Calculated properties

Calculations on Hf<sub>4</sub>Co<sub>4</sub>Si<sub>7</sub> (space group I4/mmm) with GGA-PBE yield a formation enthalpy of -0.79 eV per atom.
Calculations on Pb<sub>2</sub>LuAsO<sub>6</sub> (space group P4/mmm) with r2SCAN meta-GGA yield a formation enthalpy of -1.75 eV per atom.